| crystal | space group | theory | calculated G0W0 band gap without excitonic effects [eV] |
|---|---|---|---|
| monoclinic CsB3O5 | Cc, #9 | G0W0 from r²SCAN, before the exciton | 8.49 |
| trigonal SrB2O3F2 | P31m, #157 | G0W0 from r²SCAN, before the exciton | 10.83 |
| tetragonal RbNaO | P4/nmm, #129 | G0W0 from r²SCAN, before the exciton | 4.70 |
| monoclinic Sr(BrO3)2 | Cc, #9 | G0W0 from r²SCAN, before the exciton | 7.57 |
| triclinic BaB2O4 | P-1, #2 | G0W0 from r²SCAN, before the exciton | 7.90 |
| CsCl-type RbCl | - | G0W0 from r²SCAN, before the exciton | 8.32 |
| orthorhombic CaSO4 | Cmce, #64 | G0W0 from r²SCAN, before the exciton | 9.77 |
| ScHBrCl | P63mc | G0W0 from r²SCAN, before the exciton | 4.70 |
| rhombohedral Ba2MgB6O12 | R-3m, #166 | G0W0 from r²SCAN, before the exciton | 8.52 |
| α-NaOH | - | G0W0 from r²SCAN, before the exciton | 6.86 |
| tetragonal LiGaS2 | I-42d, #122 | G0W0 from r²SCAN, before the exciton | 4.98 |
| NaSrP | P-62m | G0W0 from r²SCAN, before the exciton | 2.48 |